DFT results

Compound; System; Functional; Remark; Result
amorphous InGaZnO4 of low density (4.75 g/cm³); "Zn atom (bonded to 4 O; 3.98 Å from the defect) at an O vacancy holding one H (charge -1; as H on metal; the missing O was bonded to 3 In; nearest metals In at 1.6 Å, In at 1.9 Å, In at 2.1 Å, Zn at 3.0 Å and Zn at 3.3 Å)"; HSE06 on r²SCAN geometries; "such values missed their lab check; a learned potential made the glass; it may ionize in a larger cell; metals trap two of the electrons, and in HSE06 such forms are almost never as stable as charge +1"; QCC C_Q for Zn-67 27.2 MHz
amorphous In-Zn mixed oxide with a molar In-to-Zn ratio of 1:3; Zn atom (bonded to 5 O at 2.08 to 2.17 Å), defect-free, quenched sample 3; r²SCAN; "such values missed their lab check; a learned potential made the glass"; "QCC C_Q for Zn-67 20.3 MHz; EFG asymmetry parameter η 0.35"
amorphous In-Ga-Zn oxide (In:Ga:Zn = 1:3:2); "Zn atom (neighbours O at 1.97, 2.04, 2.08 and 2.16 Å; nearest metal Ga at 3.15 Å; 3.43 Å from the defect) at interstitial H (charge +1; as a hydroxyl; nearest metals Ga at 2.4 Å, In at 2.7 Å, In at 2.7 Å, Ga at 3.0 Å and Zn at 3.3 Å)"; r²SCAN; "such values missed their lab check; a learned potential made the glass"; "QCC C_Q for Zn-67 34.3 MHz; EFG asymmetry parameter η 0.40"
amorphous InGaZnO_x (In/Ga/Zn molar ratio 2/2/1); Zn atom (bonded to 3 O at 1.88 to 1.98 Å), defect-free, quenched sample 3; LAK on r²SCAN geometries; "such values missed their lab check; a learned potential made the glass"; QCC C_Q for Zn-67 47.6 MHz
amorphous Ga-Zn oxide (Ga:Zn = 2:1); "Zn atom (bonded to 5 O; 2.88 Å from the defect) at an O vacancy holding one H (charge -1; as H on metal; the missing O was bonded to 2 Ga and 1 Zn; nearest metals Ga at 1.3 Å, Ga at 2.0 Å, Zn at 2.1 Å, Ga at 3.1 Å and Ga at 3.3 Å)"; LAK on r²SCAN geometries; "such values missed their lab check; a learned potential made the glass; metals trap two of the electrons, and in HSE06 such forms are almost never as stable as charge +1"; QCC C_Q for Zn-67 -15.6 MHz
amorphous In-Zn mixed oxide with a molar In-to-Zn ratio of 1:1; "Zn atom (bonded to 4 O; 3.87 Å from the defect) at interstitial H (charge +1; as a hydroxyl; nearest metals Zn at 2.4 Å, In at 2.5 Å, Zn at 2.6 Å, In at 2.7 Å and Zn at 2.7 Å)"; r²SCAN; "such values missed their lab check; a learned potential made the glass; includes a lasting rearrangement of the glass"; "QCC C_Q for Zn-67 -13.1 MHz; EFG asymmetry parameter η 0.54"
amorphous InGaZnO_x (In/Ga/Zn molar ratio 2/1/1); Zn atom (bonded to 4 O at 1.95 to 2.06 Å), defect-free, quenched sample 3; r²SCAN with semicore states; "such values missed their lab check; a learned potential made the glass"; QCC C_Q for Zn-67 -21.0 MHz
amorphous In-Zn oxide (In:Zn = 1:5); "Zn atom (with a share of the trapped electrons; neighbours O at 1.98, 1.99 and 2.00 Å; nearest metal In at 2.60 Å; 2.25 Å from the defect) at interstitial H (charge -1; as a hydroxyl; nearest metals Zn at 2.3 Å, Zn at 2.3 Å, Zn at 2.6 Å, Zn at 2.7 Å and Zn at 2.9 Å)"; r²SCAN; "such values missed their lab check; a learned potential made the glass; it may ionize in a larger cell; metals trap two of the electrons, and in HSE06 such forms are almost never as stable as charge +1"; "QCC C_Q for Zn-67 -7.5 MHz; EFG asymmetry parameter η 0.85"
amorphous In-Ga-Zn oxide (In:Ga:Zn = 3:2:1); Zn atom (bonded to 4 O at 1.94 to 2.14 Å), defect-free, quenched sample 1; HSE06 on r²SCAN geometries; "such values missed their lab check; a learned potential made the glass"; QCC C_Q for Zn-67 30.8 MHz
amorphous InGaZnO_x (In/Ga/Zn molar ratio 3/1/2); "Zn atom (bonded to 6 O; 3.61 Å from the defect) at an O vacancy holding one H (charge +1; as H on metal; the missing O was bonded to 3 In; nearest metals In at 2.1 Å, In at 2.2 Å, In at 2.6 Å, Zn at 3.3 Å and Zn at 3.5 Å)"; LAK on r²SCAN geometries; "such values missed their lab check; a learned potential made the glass"; QCC C_Q for Zn-67 14.9 MHz
amorphous In-Zn oxide (In:Zn = 2:1); "Zn atom (neighbours O at 1.94, 1.95 and 1.97 Å; H at 1.78 Å; nearest metal Zn at 2.97 Å; 1.78 Å from the defect) at an O vacancy holding two H (charge 0; as two H on metals; the missing O was bonded to 2 In and 2 Zn; nearest metals In at 2.1 Å, Zn at 2.2 Å, Zn at 2.3 Å, In at 2.3 Å and Zn at 3.3 Å)"; r²SCAN; "such values missed their lab check; a learned potential made the glass"; "QCC C_Q for Zn-67 29.1 MHz; EFG asymmetry parameter η 0.56"
amorphous In-Ga-Zn oxide (In:Ga:Zn = 5:1:6); "Zn atom (bonded to 4 O; 2.76 Å from the defect) at an O vacancy (charge 0; the missing O was bonded to 1 In, 1 Ga and 2 Zn; nearest metals Ga at 1.5 Å, In at 2.0 Å, Zn at 2.1 Å, Zn at 2.8 Å and Zn at 2.9 Å)"; r²SCAN; "such values missed their lab check; a learned potential made the glass; the sign means little, as η is near 1"; "QCC C_Q for Zn-67 22.9 MHz; EFG asymmetry parameter η 0.92"
amorphous In-Ga-Zn oxide (In:Ga:Zn = 1:3:6); Zn atom (bonded to 4 O at 1.92 to 2.07 Å), defect-free, quenched sample 4; HSE06 on r²SCAN geometries; "such values missed their lab check; a learned potential made the glass"; QCC C_Q for Zn-67 19.1 MHz
amorphous InGaZnO_x (In/Ga/Zn molar ratio 2/3/1); "Zn atom (bonded to 4 O; 3.48 Å from the defect) at an O vacancy (charge 0; the missing O was bonded to 1 In and 2 Ga; nearest metals In at 1.4 Å, Ga at 2.0 Å, Ga at 2.5 Å, Zn at 3.5 Å and Ga at 3.5 Å)"; LAK on r²SCAN geometries; "such values missed their lab check; a learned potential made the glass"; QCC C_Q for Zn-67 28.5 MHz
amorphous InGaZnO_x (In/Ga/Zn molar ratio 5/1/3); Zn atom (bonded to 4 O at 1.95 to 2.05 Å), defect-free, quenched sample 1; LAK on r²SCAN geometries; "such values missed their lab check; a learned potential made the glass"; QCC C_Q for Zn-67 17.6 MHz
amorphous InGaZnO_x (In/Ga/Zn molar ratio 2/1/2); Zn atom (bonded to 4 O at 1.91 to 2.02 Å), defect-free, quenched sample 2; HSE06 on r²SCAN geometries; "such values missed their lab check; a learned potential made the glass"; QCC C_Q for Zn-67 26.5 MHz
amorphous Ga-Zn mixed oxide with a molar Ga-to-Zn ratio of 1:5; "Zn atom (bonded to 4 O; to 3 O without the defect; 2.71 Å from the defect) at an O vacancy holding one H (charge -1; as H on metal; the missing O was bonded to 1 Ga and 2 Zn; nearest metals Zn at 1.8 Å, Zn at 2.1 Å, Zn at 2.7 Å, Zn at 2.7 Å and Ga at 2.9 Å)"; HSE06 on r²SCAN geometries; "such values missed their lab check; a learned potential made the glass; metals trap two of the electrons, and in HSE06 such forms are almost never as stable as charge +1"; QCC C_Q for Zn-67 30.0 MHz
amorphous InGaZnO_x (In/Ga/Zn molar ratio 1/1/4); Zn atom (bonded to 4 O at 1.90 to 2.04 Å) (the higher in coupling of 2 such), defect-free, quenched sample 1; HSE06 on r²SCAN geometries; "such values missed their lab check; a learned potential made the glass"; QCC C_Q for Zn-67 20.3 MHz
amorphous InGaZnO_x (In/Ga/Zn molar ratio 1/1/2); "Zn atom (bonded to 4 O; 3.47 Å from the defect) at interstitial H (charge -1; as H on metal; nearest metals Zn at 1.7 Å, In at 2.1 Å, Zn at 2.3 Å, Ga at 2.6 Å and In at 3.2 Å)"; LAK on r²SCAN geometries; "such values missed their lab check; a learned potential made the glass; usually not the lowest form at this charge"; QCC C_Q for Zn-67 -16.6 MHz
amorphous InGaZnO_x (In/Ga/Zn molar ratio 2/1/3); "Zn atom (bonded to 4 O; 3.66 Å from the defect) at an O vacancy (charge +2; the missing O was bonded to 2 In, 1 Ga and 1 Zn; nearest metals In at 2.2 Å, Ga at 2.3 Å, In at 2.3 Å, Zn at 2.9 Å and Zn at 3.4 Å)"; r²SCAN; "such values missed their lab check; a learned potential made the glass; includes a lasting rearrangement of the glass"; "QCC C_Q for Zn-67 18.2 MHz; EFG asymmetry parameter η 0.70"